compound & symmetry & system & theory & remark & result \\
\hline
Pb2SnTiO6 & Imm2 & - & LDA+U & - & orientationally averaged effective hole mass (harmonic average) 0.585 mₑ \\
rhombohedral NbTaLi$_2$O$_6$ & R3 & 6 GPa & GLLB-SC & - & orientationally averaged effective hole mass (harmonic average) 3.499 mₑ \\
tetragonal CdBa$_4$O$_5$ & I4/mmm & - & PBE & doubtful & orientationally averaged effective hole mass (harmonic average) 1.264 mₑ \\
rhombohedral Ga$_3$AlO$_6$ & R3 & under biaxial strain of -1.5% in the (0001) plane & PBE & - & orientationally averaged effective hole mass (harmonic average) 1.400 mₑ; strain energy per atom 6.761 meV/atom; mean in-plane stress (negative in compression) -7.207 GPa \\
PbHfSi2O8 & Imm2 & - & PBEsol & - & orientationally averaged effective hole mass (harmonic average) 1.704 mₑ \\
trigonal CdZnSe$_2$ & P3m1 & - & r2SCAN & - & orientationally averaged effective hole mass (harmonic average) 0.302 mₑ \\
tetragonal ScGe$_2$NbO$_8$ & I$\bar{4}$ & uniaxially strained by +1% along [001] & PBE & doubtful & orientationally averaged effective hole mass (harmonic average) 1.506 mₑ \\
orthorhombic ZnMgO$_2$ & Pmc2$_1$ & - & PBEsol & doubtful & orientationally averaged effective hole mass (harmonic average) 0.974 mₑ \\